According to PET-OMat-S (machine-learned potential), ScTiNi4Al2 (P4/mmm) has a formation enthalpy of -0.63 eV atom⁻¹. According to optB88-vdW, KInO2 (R-3m) has a calculated Eg^dir of 2.258 eV. At the optB88-vdW level, tetragonal scheelite BiVO₄ (-3% equibiaxial strain in (110)) shows a strain-induced change in total energy of 15.06 meV per atom and a mean biaxial stress (tension positive) of -6.132 GPa. At the PET-MAD-S 1.6 (machine-learned potential) level, KAlO₂ (No. 164) shows an average lattice thermal conductivity at 300 K of 13.56 W m-1 K-1, a κL perpendicular to c at 300 K of 14.90 W m-1 K-1, a κL along the c axis at 300 K of 10.88 W m-1 K-1 and an average κL at 300 K (isotopically pure) of 13.64 W m-1 K-1. According to PBEsol, Li₃VS₃Se (No. 160) has a formation enthalpy of -1.06 eV atom⁻¹. According to PBEsol, VRhSb (F-43m) (at 7.5 GPa) has a magnetization M of 0.33 μ_B/atom. At the PBEsol level, Ba₂Zn₄Bi₃P (No. 21) (+3% equibiaxial strain in (001)) shows a lowest optical phonon frequency at Γ (imaginary shown as negative) of 29.09 cm⁻¹. According to HSE06, L12 TiPd₃ (No. 221) (-2% equibiaxial strain in (001)) has a calculated bandgap energy of 0.00 eV. According to PBEsol, HgMg₃O₄ (No. 115) has a me* of 0.27 m₀. According to PBEsol, LaPt₂Al₂ (No. 123) has a calculated bandgap energy of 0.00 eV. According to HSE12s, BaScMg (Imma) (remark: doubtful: the average over energy may be far from the value at the Fermi level itself, and can even change the other way) has a density of states within about 0.2 eV of the Fermi energy of 0.977 states/eV per atom. At the PBEsol level, RbKS5 (Cm) (on the lattice of RbKSe5) shows a lowest optical phonon frequency at Γ (imaginary shown as negative) of 34.94 cm⁻¹. At the PBEsol+DMFT level, Mg₂Ni₃As (No. 166) shows a maximum long-time d-shell magnetic moment in the paramagnetic phase of 0.052 μB, a maximum short-time (τ = 0) d-shell moment of 0.936 μB and a quasiparticle mass enhancement of 1.229. According to PBEsol, BaTeSe2 (P4mm) (+2% biaxial strain in the (001) plane) has a volume of 31.3 Å3/atom. At the PBEsol level, SiGeO₄ (No. 119) shows a formation enthalpy of -2.17 eV atom⁻¹. According to PBEsol, Cd₂HgZnSe₄ (No. 8) has a volume of 26.7 Å3/atom.